Calculated properties

crystal & symmetry & case & theory & remark & result \\
\hline
orthorhombic Al3La3Si & Imm2, orthorhombic & - & DFT (LDA) & doubtful: it includes the strain energy of another functional's geometry & formation energy -0.49 eV atom⁻¹ \\
hexagonal NiLaP & P63/mmc, hexagonal & palladium at the nickel position, 1 out of 12 & r²SCAN+rVV10 & - & substitution energy E_sub -0.41 eV \\
tetragonal HgCdSeTe & P-4m2, tetragonal & - & DFT-HSE06 & - & theoretical width of the largest electronic gap close to E_F 0.493 eV; theoretical energy gap between occupied and unoccupied states 0.493 eV \\
monoclinic Al4InAs2Sb3 & Cm, monoclinic & - & DFT-r2SCAN & - & volume per atom 27.6 Å³/atom \\
orthorhombic Nb3Ta13 & Amm2, orthorhombic & neutral vacant tantalum site (site 5 of 7), supercell of 32 atoms & DFT-r2SCAN & - & average outward breathing displacement of the defect's nearest neighbours -0.165 Å; maximum host-atom displacement 0.179 Å \\
HfV2O7 & Pa-3 & Ir substituting for V, 1 in 8 & r²SCAN+D3(BJ)-ATM & - & theoretical energy gap between occupied and unoccupied states 0.768 eV \\
monoclinic ZnCd2MgO4 & P2/m, monoclinic & neutral vacant oxygen site (next to 3 Cd, 1 Mg and 2 Zn), supercell of 32 atoms & DD-RSH-CAM & - & theoretical width of the largest electronic gap close to E_F 2.517 eV; theoretical energy gap between occupied and unoccupied states 2.517 eV \\
tetradymite-type Sb2SeTe2 & - & indium at the antimony position, 1 out of 14 & PBEsol+D3 & doubtful: it includes the strain energy of another functional's geometry & substitution energy E_sub -0.55 eV \\
SnPd5Se2 & - & sheet & PBEsol+U & - & work function Φ 4.80 eV \\
CaMg5Sn6 & C2/m & (010) surface, 21.5 Å film & DFT-HSE06 & doubtful: it includes the strain energy of another functional's geometry & γ_surf 0.53 J/m² \\
cubic dimagnesium carbide & Fm-3m, cubic & manganese at the magnesium position, 1 out of 32 & DFT (LDA) & - & net spin magnetic moment per cell 5.001 μB; maximum local spin moment 3.720 μB \\
orthorhombic CdSr2O3 & Imm2, orthorhombic & - & DFT-PBEsol & - & theoretical width of the largest electronic gap close to E_F 1.543 eV; theoretical energy gap between occupied and unoccupied states 1.543 eV \\
tetragonal InRu3Nb2 & P4/mmm, tetragonal & - & PET-OMAD-S (machine-learned potential) & - & G_Hill 68.58 GPa; VRH Young's modulus 185.0 GPa; elastic stiffness constant C11 275.1 GPa; elastic stiffness constant C12 205.8 GPa; elastic stiffness constant C13 154.3 GPa; elastic stiffness constant C33 266.4 GPa \\
orthorhombic SnTiSi2O8 & Pmmm, orthorhombic & - & DFT-r2SCAN & - & hole conductivity effective mass (directional harmonic mean) 1.787 m₀ \\
tetragonal GaIn4Mg5 & P4/mmm, tetragonal & - & DFT-PBEsol & - & average DOS within approximately ±0.4 eV of the Fermi level 0.376 states/eV per atom \\
(100) orthorhombic In2SeS surface & Pmn21, orthorhombic & thickness t = 10.1 Å & DFT-HSE06 & - & electron affinity (EA) 4.04 eV \\